First-principles data

## trigonal IrCo2 in P-3m1, no. 164
MACE-MPA-0 (machine-learned potential) results
remark: without LO-TO splitting
highest zone-center phonon: 236 cm-1